Calculated properties

We ran PBEsol + defect scattering theory on Zr on Si's site in NiSi [Pnma] (remark: not checked against measurements) and found that its average residual resistivity per at.% over crystal directions, dilute limit is 22.2 μΩ cm per at.%.
We ran LAK + defect scattering theory on the V_{Al} defect in scandium trialuminide (Al3Sc) [Pm-3m] (remark: not checked against measurements) and found that its specific residual resistivity (dilute limit) is 11.3 μΩ cm per at.%.
When B on Si's site in ZrSi2 [Cmcm] (the 4c Si site whose nearest neighbor is Si at 2.39 Å) is calculated with PBEsol + defect scattering theory (remark: not checked against measurements), the average residual resistivity per at.% over crystal directions, dilute limit is 2.61 μΩ cm per at.%.
When the Ni_{Al} defect in CuAl [C2/m] (Al site, Wyckoff position 2d, β = 125°) is calculated with LAK + defect scattering theory (remark: not checked against measurements), the average residual resistivity per at.% over crystal directions, dilute limit is 6.87 μΩ cm per at.%.
We ran r²SCAN + defect scattering theory on the C_{i} defect in cobalt monosilicide (CoSi) [P213] (remark: not checked against measurements; only the initial slope, as a whole at.% may add far less; may not be converged with the cell's size) and found that its specific residual resistivity (dilute limit) is 384 μΩ cm per at.%.